DFT results

Calculations on the (201) facet of orthorhombic Sb2Se3 (top layer Se, then Sb) with r2SCAN+rVV10 yield a Se surface-atom displacement along the outward normal, referenced to the slab center of -0.12 Å. Calculations on the (001) facet of orthorhombic Ca3Cu2O5 in Immm (top layer O, then Ca) with r2SCAN meta-GGA yield an O surface-atom displacement along the outward normal, referenced to the slab center of 0.00 Å. Calculations on the (10-11) facet of hexagonal ScFe6Ge6 in P6/mmm (top layer a half-occupied layer of Sc, then Ge) with r2SCAN meta-GGA yield a Sc surface-atom displacement along the outward normal, referenced to the slab center of -0.23 Å. Calculations on the (10-1) facet of double perovskite Sr2DyRuO6 (top layer O, then O and O) with r2SCAN meta-GGA yield an O surface-atom displacement along the outward normal, referenced to the slab center of -0.34 Å.